DFT results

Mg4Nb2O9 in P-3c1 by MPB, on r²SCAN with the gap of HSE06 => min. wavelength for anomalous dispersion (negative β2) in a waveguide 617 nm
monoclinic Be₅Si₂N₆ in C2, #5 by MPB, on r²SCAN with the gap of HSE06 => min. wavelength for anomalous dispersion (negative β2) in a waveguide 474 nm
BeTaBO5 in P21/c by MPB, on r²SCAN with the gap of HSE06 => min. wavelength for anomalous dispersion (negative β2) in a waveguide 615 nm
orthorhombic BaB₄O₇ in P2₁2₁2, #18 by MPB, on r²SCAN with the gap of HSE06 => min. wavelength for anomalous dispersion (negative β2) in a waveguide 464 nm
hexagonal Li₂S in P6₃/mmc, #194 by r²SCAN+D4 with the gap of HSE06 => min. wavelength for anomalous dispersion (negative β2) in a waveguide 724 nm
monoclinic LaB₃O₆ in P2₁, #4 by MPB, on r²SCAN with the gap of HSE06 => min. wavelength for anomalous dispersion (negative β2) in a waveguide 482 nm
tetragonal BaSr₂TiO₅ in P4/ncc, #130 by MPB, on r²SCAN with the gap of HSE06 => min. wavelength for anomalous dispersion (negative β2) in a waveguide 643 nm